Computed values

DFT (r2SCAN) gives Mg4IrPtGe2 (space group P-6m2, hexagonal) a density of states at the Fermi energy including spin-orbit interaction of 0.16 per eV per atom. DFT (r2SCAN) gives Hf4N3 (space group R3m) a density of states at the Fermi energy including spin-orbit interaction of 0.38 per eV per atom and a cohesive energy per atom with spin-orbit coupling (SOC) of 7.14 eV/atom. DFT (r2SCAN) predicts that Y2HfIr4Ga3 (space group P-4m2, tetragonal) has a density of states at the Fermi energy including spin-orbit interaction of 0.46 per eV per atom. r2SCAN+rVV10 predicts that La3Y2Sb3 (space group P63/mcm) has a density of states at the Fermi energy including spin-orbit interaction of 0.74 per eV per atom.